Calculated properties

At the PBEsol level, the (100) surface of YZnSn2 (space group P4/nmm) (6.5 Å film) shows a work function of 4.2 eV.
At the LDA level, the (110) facet of AgAuMg$_2$ (space group Fm-3m, no. 225) (18.5 Å thick film) shows a work function of 4.3 eV.
According to r2SCAN+SOC, the (110) surface of La4RuAu (space group C2/c) (13.9 Å film) has a work function of 2.8 eV.
At the r2SCAN level, the (11-20) facet of PtCaP (space group P6$_3$/mmc, no. 194) (4.0 Å thick film) shows a work function of 4.0 eV.
At the HSE06 level, the (100) facet of PtZr$_2$Si$_2$Ge (space group Pmn2$_1$, no. 31) (6.0 Å thick film) shows a work function of 4.2 eV.
According to r2SCAN, the (110) facet of Pd$_4$WV (space group P4/mmm, no. 123) (3.9 Å thick film) has a work function of 4.6 eV.
According to AM05, a film with its surfaces parallel to the (100) planes of Ga$_4$Ti$_2$La (~14 Å thick, indexed on the ordered crystal's axes) has a work function of 4.1 eV.
At the r2SCAN level, a film with its surfaces parallel to the (101) planes of WTi$_2$Si$_2$ (~11 Å thick, indexed on the ordered crystal's axes, outermost Ti replaced by Zr) shows a work function of 3.6 eV.